compound, space group, case, method, calculated Eg (direct) [eV]
monoclinic Ba2InGaO5, Cm, +0.5% biaxial strain in the (001) plane, SG4, 2.120
monoclinic Au2N2C2SO, Pm, on the lattice of Ag2N2C2SO, DSH, 4.231